{"formula": "La6Ga11NbO28", "sg": "C2", "xc": "r2SCAN", "average QTAIM charge of La [e]": 2.24, "average QTAIM charge of Ga [e]": 1.93, "average QTAIM charge of Nb [e]": 2.88, "average QTAIM charge of O [e]": -1.34}